Relaxed structures from a DFT study of aniline adsorbed on chlorinated α-Al2O3(0001), with 5.1 terminal Cl and 5.1 bridging OH per nm²

They can include metastable forms and reference structures, such as a clean host or a free molecule. Learned potentials proposed many of the starting structures, and made any amorphous part.

A slab (Al56C6Cl14H21NO84), relaxed in r2SCAN+rVV10 with the first 49 atoms held:
182
Lattice="12.5758 0 0 -6.2879 10.891 0 0 0 33" pbc="T T F"
Cl 7.958 1.451 5
Cl 3.473 2.996 5
Cl -1.035 4.543 5
Cl 7.07 6.114 5
Cl 2.557 7.667 5
Cl -1.926 9.218 5
Cl 6.163 10.778 5.001
H 1.761 1.189 6.833
H 9.84 2.751 6.829
H 5.354 4.301 6.833
H 0.86 5.86 6.831
H -3.632 7.416 6.831
H 4.453 8.972 6.831
H -0.038 10.528 6.832
Al 7.937 1.525 7.087
Al 3.446 3.079 7.087
Al -1.046 4.635 7.087
Al 7.04 6.192 7.087
Al 2.547 7.748 7.087
Al -1.944 9.303 7.087
Al 6.141 10.86 7.087
O 1.212 1.088 7.631
O 9.296 2.645 7.631
O 4.805 4.2 7.631
O 0.312 5.756 7.629
O -4.177 7.312 7.631
O 3.905 8.868 7.629
O -0.585 10.424 7.63
O 10.987 0.624 7.8
O 3.785 1.535 7.829
O 6.496 2.179 7.801
O -0.706 3.09 7.828
O 2.005 3.735 7.8
O 7.378 4.646 7.828
O -2.487 5.291 7.801
O 2.886 6.202 7.827
O 5.598 6.847 7.8
O -1.605 7.758 7.828
O 1.106 8.403 7.801
O 6.479 9.314 7.828
O -3.385 9.959 7.801
O 1.988 10.87 7.827
Al 5.338 1.126 8.641
Al 0.847 2.682 8.64
Al 8.931 4.238 8.641
Al 4.44 5.794 8.639
Al -0.051 7.349 8.64
Al -4.543 8.906 8.641
Al 3.542 10.462 8.64
Al 2.731 0.521 8.986
Al 10.82 2.076 8.989
Al 6.329 3.631 8.987
Al 1.835 5.187 8.984
Al -2.655 6.743 8.987
Al 5.429 8.302 8.985
Al 0.938 9.857 8.985
O 4.308 0.079 9.88
O 6.748 0.547 9.915
O 9.607 0.966 9.921
O -0.187 1.636 9.879
O 2.255 2.107 9.903
O 5.119 2.522 9.923
O 7.902 3.189 9.888
O 10.337 3.658 9.915
O 0.626 4.079 9.921
O 3.408 4.748 9.879
O 5.848 5.213 9.913
O 8.712 5.631 9.924
O -1.083 6.302 9.885
O 1.357 6.771 9.912
O 4.219 7.186 9.924
O 7.001 7.856 9.878
O -3.134 8.324 9.914
O -0.272 8.744 9.924
O 2.509 9.415 9.88
O 4.949 9.88 9.909
O -4.764 10.293 9.918
Al 8.08 1.558 10.743
Al 3.573 3.114 10.73
Al -0.913 4.665 10.742
Al 7.176 6.226 10.728
Al 2.68 7.786 10.734
Al -1.812 9.339 10.734
Al 12.561 0.003 10.751
Al 5.41 1.032 11.24
Al 0.901 2.584 11.243
Al 4.504 5.7 11.24
Al 0.017 7.254 11.242
Al -4.48 8.817 11.241
Al 3.616 10.371 11.242
Al 9.01 4.123 11.258
O 1.106 0.939 12.047
O 3.872 1.628 12.05
O 8.362 0.072 12.06
O 11.207 0.473 12.07
O 6.733 2.048 12.071
O 9.192 2.511 12.146
O -0.632 3.202 12.059
O 2.234 3.6 12.068
O 4.674 4.07 12.101
O 7.464 4.736 12.064
O -2.259 5.161 12.081
O 0.187 5.633 12.11
O 2.966 6.29 12.063
O 5.832 6.711 12.068
O 8.271 7.184 12.102
O -1.52 7.855 12.063
O 1.34 8.268 12.072
O 3.781 8.732 12.099
O 6.567 9.409 12.064
O -3.144 9.822 12.069
O -0.708 10.294 12.106
Al 2.647 0.518 12.966
Al 6.241 3.628 12.985
Al 1.753 5.176 13.006
Al -2.734 6.748 12.988
Al 5.358 8.307 12.988
Al 0.868 9.854 12.994
Al 10.815 2.036 13.129
Al 8.144 1.47 13.333
Al 3.633 3.016 13.33
Al -0.85 4.579 13.336
Al 7.226 6.14 13.323
Al 2.753 7.69 13.331
Al -1.74 9.253 13.338
Al -6.244 10.856 13.367
O 6.977 0.417 14.178
O 9.644 1.066 14.224
O -0.341 1.495 14.236
O 2.479 1.958 14.162
O 5.192 2.614 14.155
O -2.004 3.564 14.245
O 0.697 4.166 14.169
O 6.08 5.081 14.184
O 8.778 5.748 14.164
O 1.6 6.643 14.195
O 4.304 7.274 14.156
O -2.896 8.199 14.192
O -0.184 8.841 14.167
O 5.203 9.729 14.193
O -4.669 10.394 14.151
O -1.216 6.187 14.34
O 2.4 9.296 14.334
O 7.753 3.064 14.366
O 3.271 4.601 14.358
O 6.873 7.723 14.351
O -2.101 10.841 14.365
Al 0.942 2.531 14.781
Al 5.537 1.069 14.882
Al 9.093 4.195 14.854
Al 4.625 5.724 14.883
Al 0.148 7.288 14.883
Al -4.353 8.848 14.873
Al 3.781 10.416 14.875
H 7.168 2.976 15.139
H 2.705 4.454 15.136
H -1.777 6.099 15.128
H 6.303 7.628 15.133
H 1.846 9.201 15.127
H -2.708 10.77 15.12
Cl 1.243 2.719 16.923
Cl 5.602 1.2 16.984
Cl 8.941 4.362 16.989
Cl 4.64 5.808 16.985
Cl 0.07 7.306 16.988
Cl -4.411 8.923 16.983
Cl 3.616 10.208 17.004
H 10.606 1.244 17.489
H -0.696 2.343 17.52
H 10.305 2.862 17.778
N 10.969 2.095 17.962
H 0.028 0.293 19.003
C 11.15 1.829 19.386
C 12.05 0.843 19.756
H 9.725 3.318 19.989
C 10.423 2.554 20.312
C 12.224 0.579 21.107
H -5.941 10.703 21.414
C 10.607 2.28 21.662
C 11.504 1.296 22.057
H 10.046 2.837 22.401
H 11.643 1.085 23.11
